Relaxed structures from a DFT study of P on Al's site in Al7BN8 (Cm)

They can include metastable forms and reference structures, such as a clean host or a free molecule. Learned potentials proposed many of the starting structures, and made any amorphous part.

A periodic cell (Al41B6N48P), relaxed in r2SCAN with forces of up to 0.29 eV/Å left:
96
Lattice="9.7657 0 0.0055 4.8829 -9.1373 0.0027 -0.0177 0 -10.5579" pbc="T T T"
Al 5.006 -6.072 -10.513
Al 9.795 -6.073 -10.525
N 12.908 -6.06 -10.489
N 8.031 -3.056 -10.533
Al 4.812 -3.045 -10.511
Al 9.921 -3.042 -10.544
N 3.138 -0.032 -10.507
Al 5.019 -0.005 -10.519
Al 9.764 -0.033 -10.537
Al 12.3 -7.615 -9.694
Al 7.463 -7.659 -9.618
N 10.422 -7.584 -9.598
N 5.507 -4.562 -9.629
N 10.392 -4.577 -9.609
Al 2.538 -4.47 -9.553
Al 7.381 -4.54 -9.636
Al 2.561 -1.607 -9.565
Al 7.38 -1.573 -9.642
N 5.514 -1.539 -9.637
N 10.397 -1.495 -9.623
N 5.534 -7.637 -9.487
N 13.143 -7.959 -8.034
P 4.956 -7.687 -7.909
Al 4.809 -4.505 -7.909
Al 4.876 -1.581 -7.88
Al 9.834 -1.539 -7.875
N 7.97 -7.66 -7.778
Al 9.881 -7.621 -7.821
N 7.911 -4.468 -7.781
Al 9.833 -4.527 -7.845
N 7.926 -1.751 -7.783
N 2.965 -4.96 -7.668
N 2.992 -1.144 -7.697
Al 2.583 -2.978 -7.173
N 5.66 -8.973 -7.072
N 5.439 -6.27 -7.121
B 7.434 -9.008 -6.977
Al 7.362 -6.081 -6.99
N 5.732 -3.1 -6.988
B 7.346 -3.081 -6.996
N 10.462 -3.017 -7.001
Al 7.411 -0.128 -6.995
N 5.575 -0.025 -7.008
N 10.552 -6.068 -6.92
B 12.044 -5.801 -6.708
N 7.86 -9.06 -5.386
N 7.879 -3.049 -5.383
Al 9.77 -9.133 -5.281
N 12.88 -9.125 -5.251
Al 4.83 -6.107 -5.292
N 12.692 -6.076 -5.331
N 3.123 -3.029 -5.331
Al 4.993 -3.046 -5.265
Al 9.78 -3.028 -5.288
Al 4.978 -9.096 -5.249
N 7.946 -6.076 -5.247
Al 9.814 -6.082 -5.191
N 5.475 -4.614 -4.383
Al 7.357 -4.579 -4.353
Al 2.476 -4.476 -4.357
Al 2.504 -1.525 -4.431
N 5.493 -1.5 -4.361
Al 7.374 -1.499 -4.364
N 10.383 -1.505 -4.393
Al 12.22 -7.651 -4.332
N 5.47 -7.568 -4.349
Al 7.357 -7.561 -4.325
N 10.347 -7.633 -4.334
N 10.359 -4.528 -4.347
Al 4.942 -7.619 -2.561
Al 4.954 -4.556 -2.575
Al 9.824 -4.57 -2.566
N 3.041 -4.444 -2.559
N 3.033 -1.62 -2.59
Al 4.948 -1.538 -2.575
Al 9.845 -1.495 -2.593
N 12.798 -7.729 -2.507
Al 9.838 -7.601 -2.545
N 7.919 -7.481 -2.493
N 7.906 -4.705 -2.51
N 7.926 -1.397 -2.533
B 2.46 -3.036 -1.78
N 10.571 -3.029 -1.771
N 5.554 -9.121 -1.695
N 5.709 -6.104 -1.705
B 7.353 -6.103 -1.702
N 10.434 -6.078 -1.697
Al 12.278 -6.059 -1.676
N 5.539 -3.048 -1.698
Al 7.381 -3.043 -1.689
Al 2.518 -0.019 -1.683
N 5.71 0 -1.728
B 7.351 -0.013 -1.719
N 2.954 -3.037 -0.301
N 7.891 -0.017 -0.168
N 7.896 -6.106 -0.1

A periodic cell (Al41B6N48P, charge -2), relaxed in r2SCAN with forces of up to 0.31 eV/Å left:
96
Lattice="9.7657 0 0.0055 4.8829 -9.1373 0.0027 -0.0177 0 -10.5579" pbc="T T T"
Al 4.868 -3.035 -10.552
N 7.989 -9.123 -10.49
Al 4.974 -6.07 -10.525
Al 9.737 -6.13 -10.548
N 12.882 -6.12 -10.534
Al 9.875 -3.054 -10.498
N 7.999 -3.017 -10.524
Al 5.008 -0.001 -10.543
Al 9.673 -0.005 -10.436
N 10.434 -7.612 -9.684
Al 12.295 -7.696 -9.637
Al 7.369 -7.588 -9.611
Al 2.458 -4.63 -9.63
N 10.333 -4.624 -9.623
N 5.477 -4.531 -9.642
Al 7.36 -4.525 -9.638
Al 2.499 -1.488 -9.58
N 5.501 -1.546 -9.647
Al 7.412 -1.457 -9.6
N 10.389 -1.521 -9.595
N 5.427 -7.582 -9.507
N 8.107 -7.359 -8.01
P 4.566 -7.707 -7.902
Al 9.894 -7.56 -7.9
Al 4.918 -4.573 -7.869
N 12.681 -7.138 -7.809
N 3.019 -4.61 -7.8
Al 9.753 -4.59 -7.843
N 7.845 -4.429 -7.777
Al 5.044 -1.518 -7.846
Al 9.77 -1.539 -7.83
N 7.87 -1.803 -7.728
N 3.15 -1.488 -7.745
Al 12.392 -9.115 -7.181
N 5.437 -6.167 -7.08
N 10.493 -9.1 -7.036
Al 7.327 -6.101 -7.034
N 10.591 -6.034 -6.983
B 12.188 -5.934 -6.992
Al 2.449 -3.062 -6.951
N 5.686 -3.083 -6.99
B 7.328 -3.098 -6.997
N 10.377 -3.112 -6.986
N 1.076 -0.478 -6.758
B 2.458 -0.547 -6.688
N 12.747 -6.056 -5.363
N 7.861 -3.094 -5.367
Al 4.863 -6.141 -5.306
N 7.969 -6.122 -5.274
Al 9.858 -6.095 -5.268
Al 4.988 -3.073 -5.255
Al 9.753 -3.061 -5.257
N 3.09 -0.101 -5.311
Al 0.117 -0.04 -5.269
Al 4.966 -0.019 -5.312
N 8.012 -0.006 -5.336
N 3.103 -3.067 -5.215
N 5.506 -7.63 -4.365
Al 7.387 -7.638 -4.391
N 10.378 -7.639 -4.376
Al 12.26 -7.646 -4.429
N 5.479 -4.634 -4.365
Al 7.363 -4.628 -4.364
N 5.517 -1.531 -4.37
Al 7.395 -1.514 -4.421
Al 2.474 -4.558 -4.33
N 10.358 -4.567 -4.327
Al 2.468 -1.6 -4.291
N 10.354 -1.577 -4.267
Al 4.946 -7.652 -2.579
N 12.794 -7.743 -2.587
Al 9.826 -7.617 -2.6
Al 4.942 -4.579 -2.58
Al 9.821 -4.588 -2.557
Al 4.953 -1.547 -2.596
N 7.905 -1.417 -2.571
N 7.91 -7.517 -2.533
N 7.901 -4.702 -2.521
N 3.027 -4.453 -2.493
N 3.031 -1.67 -2.47
Al 9.815 -1.511 -2.513
N 5.671 -0.013 -1.777
B 7.334 -0.027 -1.791
N 5.688 -6.11 -1.729
B 7.334 -6.086 -1.716
N 10.413 -6.11 -1.719
Al 12.257 -6.128 -1.699
B 2.451 -3.056 -1.676
N 5.533 -3.06 -1.722
N 10.578 -3.061 -1.695
Al 7.377 -3.039 -1.698
Al 2.488 -0.006 -1.661
N 5.526 -9.129 -1.633
N 7.842 -0.023 -0.312
N 7.839 -6.082 -0.182
N 2.982 -3.054 -0.09
